First-principles data

Crystal, Symmetry, Functional, Result
Zn3AsIBr2, Pm, r2SCAN+rVV10, n(Zn 3d) per atom summed over filled states 10; VBM-referenced center of mass of the occupied Zn 3d partial DOS -6.82 eV; n(As 4s) per atom summed over filled states 1.8; VBM-referenced center of mass of the occupied As 4s partial DOS -10.46 eV; n(As 4p) per atom summed over filled states 4.6; VBM-referenced center of mass of the occupied As 4p partial DOS -1.96 eV
cubic PdAgCs2F6, Fm-3m, DFT (r2SCAN), n(Cs 5p) per atom summed over filled states 5.9; occupied Cs 5p band center relative to the Fermi level -6.89 eV; n(Ag 4d) per atom summed over filled states 9.7; occupied Ag 4d band center relative to the Fermi level -2.28 eV; n(Pd 4d) per atom summed over filled states 8.1; occupied Pd 4d band center relative to the Fermi level -3.00 eV
triclinic C12H16N6O20Zn, P-1, r2SCAN+rVV10, n(Zn 3d) per atom summed over filled states 10; VBM-referenced center of mass of the occupied Zn 3d partial DOS -3.74 eV; n(C 2p) per atom summed over filled states 2.4; VBM-referenced center of mass of the occupied C 2p partial DOS -5.14 eV; n(O 2p) per atom summed over filled states 4.6; VBM-referenced center of mass of the occupied O 2p partial DOS -3.82 eV
orthorhombic ZnIr4Ti3, Pmma, DFT (r2SCAN), n(Ti 3d) per atom summed over filled states 2.8; occupied Ti 3d band center relative to the Fermi level -3.21 eV; n(Ir 5d) per atom summed over filled states 8.1; occupied Ir 5d band center relative to the Fermi level -3.63 eV; n(Zn 3d) per atom summed over filled states 9.9; occupied Zn 3d band center relative to the Fermi level -7.57 eV
hexagonal Cr5P3, P63/mcm, DFT (r2SCAN), n(Cr 3d) per atom summed over filled states 5.3; occupied Cr 3d band center relative to the Fermi level -2.54 eV; n(P 3p) per atom summed over filled states 3.6; occupied P 3p band center relative to the Fermi level -5.63 eV
orthorhombic VOBr2, Immm, r2SCAN+U+rVV10, n(V 3d) per atom summed over filled states 3.2; VBM-referenced center of mass of the occupied V 3d partial DOS -2.62 eV; n(O 2p) per atom summed over filled states 4.8; VBM-referenced center of mass of the occupied O 2p partial DOS -3.55 eV; n(Br 4p) per atom summed over filled states 5.3; VBM-referenced center of mass of the occupied Br 4p partial DOS -2.13 eV
hexagonal Ba3IrC3N3, P63/m, DFT (r2SCAN), n(Ba 5p) per atom summed over filled states 5.9; VBM-referenced center of mass of the occupied Ba 5p partial DOS -13.87 eV; n(Ir 5d) per atom summed over filled states 7.8; VBM-referenced center of mass of the occupied Ir 5d partial DOS -3.64 eV; n(C 2p) per atom summed over filled states 2.8; VBM-referenced center of mass of the occupied C 2p partial DOS -5.93 eV
tetragonal Mg4RbSb2As, P4/mmm, r2SCAN+rVV10, n(As 4s) per atom summed over filled states 1.8; VBM-referenced center of mass of the occupied As 4s partial DOS -10.85 eV; n(As 4p) per atom summed over filled states 5.0; VBM-referenced center of mass of the occupied As 4p partial DOS -2.84 eV
tetragonal Ga2Co2CaB, P4/mmm, DFT (r2SCAN), n(Co 3d) per atom summed over filled states 7.9; occupied Co 3d band center relative to the Fermi level -1.99 eV; n(Ga 4s) per atom summed over filled states 1.3; occupied Ga 4s band center relative to the Fermi level -6.65 eV; n(Ga 4p) per atom summed over filled states 2.5; occupied Ga 4p band center relative to the Fermi level -2.91 eV
monoclinic Ni2Sr5, C2/c, DFT (r2SCAN), n(Ni 3d) per atom summed over filled states 9.2; occupied Ni 3d band center relative to the Fermi level -1.19 eV
monoclinic Sc3SbSe2, C2/c, DFT (r2SCAN), n(Se 4p) per atom summed over filled states 4.8; occupied Se 4p band center relative to the Fermi level -5.14 eV
trigonal CeCs2Cl6, P-3m1, r2SCAN+rVV10, n(Cs 5p) per atom summed over filled states 6.0; VBM-referenced center of mass of the occupied Cs 5p partial DOS -5.70 eV; n(Ce 5d) per atom summed over filled states 2.0; n(Ce 4f) per atom summed over filled states 1.0; VBM-referenced center of mass of the occupied Ce 4f partial DOS -0.65 eV; n(Cl 3p) per atom summed over filled states 5.5